According to DFT (LDA), Au substituting for Pd in La2Pd2O5 (P42/m) (1 in 8) (remark: doubtful) has a calculated widest gap in the density of states around EF of 0.744 eV.